Computed values

rhombohedral BaNiGa$_2$ (10$\bar{1}$0) (space group R$\bar{3}$m), 7.2 Å film by HSE06 => calculated band gap 0.00 eV
monoclinic ZnInGaSnN$_4$ (space group Pm) by M06-SX => calculated band gap 0.95 eV
orthorhombic Sc$_2$S$_2$BrI (space group Pmm2), free-standing 2D crystal, 2 layers by LDA => calculated band gap 1.59 eV
monoclinic WGeAs (space group C2/m) by HISS+SOC => calculated band gap 0.00 eV
monoclinic Y$_{12}$SiGeTe$_6$Se$_4$ (space group C2/m) by r2SCAN => calculated band gap 0.00 eV
TiTe5 (space group Cmcm), sheet, 1 layer by HSE06+D3(BJ) => calculated band gap 0.00 eV
monoclinic Pt$_5$Ge (110) (space group C2/m), 13.4 Å film by r2SCAN => calculated band gap 0.00 eV
tetragonal SnGe$_2$ (space group I4$_1$/amd) by LDA => calculated band gap 0.00 eV
trigonal SrPt$_2$CuSi$_2$ (10$\bar{1}$0) (space group P$\bar{3}$m1), 7.2 Å film by r2SCAN => calculated band gap 0.00 eV
rhombohedral RhPt$_3$ (11$\bar{2}$0) (space group R$\bar{3}$m), 12.4 Å film by HSE06 => calculated band gap 0.00 eV
Sn2PtS4Se2 (space group Cm), sheet, 2 layers by HSE06+D3 => calculated band gap 1.81 eV
monoclinic MnOF$_2$ (space group P2$_1$/c) by HSE06 (remark: doubtful) => calculated band gap 1.00 eV
orthorhombic BaSr$_3$Pd (space group Cmc2$_1$) by HSE06 => calculated band gap 0.00 eV
monoclinic Cu$_2$In$_2$SeS$_3$ (space group C2) by HSE06 => calculated band gap 1.18 eV; vs expt.: CuInS1.5Se0.5 (alloy, I-42d): band gap = 1.3 eV (film, spray pyrolysis)
tetragonal Rh$_5$Ni (space group P4/mmm) by PBEsol => calculated band gap 0.00 eV
monoclinic TaWS$_3$Se (space group Pm) by r2SCAN => calculated band gap 0.00 eV